Calculated properties

## the reaction RuF5* + BH2* → RuF4* + BH2F* on Ru(0001)
harmonic transition-state theory on RPBE//rev-vdW-DF2 results
remark: further bonds break past the saddle
log10 of the forward rate constant in s⁻¹ (200 °C, per site at unit coverages): 7.6
log10 of the forward rate constant in s⁻¹ (300 °C, per site at unit coverages): 8.5
log10 of the forward rate constant in s⁻¹ (400 °C, per site at unit coverages): 9.1

## Mg-substituted wurtzite ZnO (33.3% cation-site substitution), (0001) growth plane, +3% biaxial strain, disorder represented by a single quasi-random Zn32Mg16O48 supercell
GGA-PBEsol results
remark: not checked against measurements
static permittivity perpendicular to c (at fixed strain): 8.49
static permittivity along c (at fixed strain): 10.34